Calculated properties

formula  symmetry  system  theory  remark  highest-frequency Γ mode without LO–TO splitting [cm^-1]
Ga2AlP3 (gallium aluminum phosphide)  P3m1, trigonal  +2% equibiaxial strain in (0001), other strain components zero  GFN1-xTB (tight binding)  without LO-TO splitting  366